Calculated properties

free-standing (110) slab of tetragonal (P42/nmc) ZrO<sub>2</sub> with 8 cation layers, indexed on a 3.6 × 3.6 × 5.2 Å cell, bare
functional: PBEsol on r2SCAN+rVV10 geometries
remark: not checked against measurements; it may have no barrier to the lower form; only metastable
E<sub>surf</sub> (mean of both faces): 1.74 J/m²
relative energy with the bulk monoclinic (P21/c) phase set to zero: 437.7 meV per cation
absolute vacuum-level difference between the two surfaces: 0.02 eV

Mo in Im-3m, #229, (5 4 -1) free surface, unreconstructed, vicinal to (110)
functional: r2SCAN+rVV10 on rescaled PBEsol geometries
remark: not checked against measurements
E<sub>surf</sub>: 3.54 J/m²

a free-standing (011) film of 8 cation layers cut from monoclinic (P21/c) Hf0.5Zr0.5O2, Hf and Zr in alternate planes, with 1 H2O taken up on each face per 38 Å² cell
functional: r2SCAN+rVV10
remark: this method missed its lab check
E<sub>surf</sub> (mean of both faces, relative to the crystal and free H2O at 0 K): 0.90 J/m²
ΔE<sub>ads</sub> per H<sub>2</sub>O vs. the bare slab (exothermic if negative): -2.331 eV

unsupported (110) nanosheet of 10 cation layers taken from cubic rock-salt MgO (Fm-3m), 2×2 cell, with 2 × (O replaced by 2 F) on each face per 50 Å² cell
functional: one-shot HSE06 on r2SCAN+rVV10 orbitals and geometries
remark: not checked against measurements
E<sub>surf</sub> (mean of both faces, relative to the crystal and free HF and H2O at 0 K): 0.04 J/m²
energy relative to the bulk rock salt (Fm-3m) phase and free HF and H2O at 0 K: 6.6 meV per cation
oxygen-to-fluorine substitution energy of the bare film per O replaced by 2 F (reactant HF, byproduct H<sub>2</sub>O, negative if favorable): -3.663 eV
ionization energy shift with respect to the bare film (referenced to the bulk band edge, average of both faces): 1.86 eV

free-standing (111) slab of monoclinic (P21/c) HfO<sub>2</sub> with 5 cation layers, 1×2 cell, bare
functional: r2SCAN+rVV10
remark: not checked against measurements
E<sub>surf</sub> (mean of both faces): 1.73 J/m²
relative energy with the bulk monoclinic (P21/c) phase set to zero: 524.5 meV per cation
absolute vacuum-level difference between the two surfaces: 0.00 eV

ZrAl<sub>3</sub> in I4/mmm, #139, (110) slab, outer planes as cut: Al4/Al2Zr2/Al4/Al2Zr2 at depths of 0.0/1.4/2.8/4.3 Å, axes: 4.0 × 4.0 × 17.3 Å
functional: r2SCAN+rVV10//rev-vdW-DF2
remark: not checked against measurements
E<sub>surf</sub> (at mid-range chemical potentials): 1.53 J/m²

a free-standing (010) film of 4 cation layers cut from brookite (Pbca) TiO2, indexed on a 9.2 × 5.4 × 5.1 Å cell, bare
functional: one-shot HSE06 on r2SCAN+rVV10 orbitals and geometries
remark: not checked against measurements
E<sub>surf</sub> (mean of both faces): 0.90 J/m²

a free-standing (001) film of 4 cation layers cut from α-PbO2-type (Pbcn) GeO2, indexed on a 4.3 × 5.3 × 4.8 Å cell, bare
functional: one-shot HSE06 on r2SCAN+rVV10 orbitals and geometries
remark: not checked against measurements; it may have no barrier to the lower form; only metastable
E<sub>surf</sub> (mean of both faces): 1.52 J/m²
formation energy from the bulk rutile polymorph (P42/mnm): 657.9 meV per cation

CuAl in C2/m, #12, (201) slab, outer planes as cut: AlCu/Al/Cu2/Cu at depths of 0.0/0.1/0.7/0.8 Å, axes: 12.1 × 4.1 × 6.9 Å
functional: rev-vdW-DF2
remark: not checked against measurements
E<sub>surf</sub> (at mid-range chemical potentials): 1.44 J/m²
E<sub>surf</sub> (Al-poor limit): 1.43 J/m²
E<sub>surf</sub> (Al-rich limit): 1.46 J/m²

TiN in Fm-3m, #225, (335) slab, unreconstructed, vicinal to N-ended (111), lowest-energy edge termination in PBEsol at midway chemical potentials, whose least coordinated atom is N with 3 neighbours, with 0.33 fewer N atoms per period than the crystal and its terraces would have
functional: r2SCAN+rVV10 on rescaled PBEsol geometries
remark: not checked against measurements
E<sub>surf</sub> (chemical potentials midway between the pure elements' limits): 3.07 J/m²

Ru in P63/mmc, (4-1-30) surface, unreconstructed, terrace ending in a close pair of planes, vicinal to (10-10), lowest-energy edge termination in PBEsol, whose least coordinated atom is Ru with 7 neighbours
functional: RPBE on rescaled PBEsol geometries
remark: not checked against measurements
E<sub>surf</sub>: 2.98 J/m²

free-standing (110) film of 5 cation layers cut from zinc blende (F-43m) GaN, indexed on a 4.5 × 4.5 × 4.5 Å cell, bare
functional: r2SCAN+rVV10
remark: not checked against measurements
E<sub>surf</sub> (mean of both faces): 2.26 J/m²
energy difference ΔE relative to the bulk P63mc wurtzite polymorph: 821.3 meV per cation
energy of the crystal that it was cut from relative to the bulk wurtzite (P63mc) phase: 13.6 meV per cation
absolute vacuum-level difference between the two surfaces: 0.00 eV